Simulation summary

[HSE06 (relaxed in HSE06)] H at an O vacancy site in amorphous Sn Zn oxide with Sn and Zn in the atomic ratio 1:2, 10 sampled electron trap sites, EF at the CBM (remark: a learned potential made the glass; not checked against measurements): site fraction with stable q = +1 = 90 %, site fraction with stable q = -1 = 10 %
[HSE06] hydrogen interstitial defect in a-In-W-O, In/W = 5/1, 18 sampled electron trap sites, EF at the CBM (remark: a learned potential made the glass; not checked against measurements; single trapped electrons weren't searched, and may be lower in hybrids): site fraction with stable q = +1 = 94 %, site fraction with stable q = -1 = 6 %
[HSE06 (relaxed in HSE06)] interstitial H in a non-crystalline In-Sn-Zn mixed oxide (In:Sn:Zn = 3:1:2 by moles of metal), 16 sampled electron trap sites, EF at the CBM (remark: a learned potential made the glass; not checked against measurements): site fraction with stable q = +1 = 100 %
[HSE06] hydrogen interstitial defect in a-In-Nb-O, In/Nb = 5/1, 12 sampled electron trap sites, EF at the CBM (remark: a learned potential made the glass; not checked against measurements; single trapped electrons weren't searched, and may be lower in hybrids): site fraction with stable q = +1 = 100 %
[HSE06] hydrogen interstitial defect in a-In-Al-O, In/Al = 2/1, 12 sampled electron trap sites, EF at the CBM (remark: a learned potential made the glass; not checked against measurements): site fraction with stable q = +1 = 100 %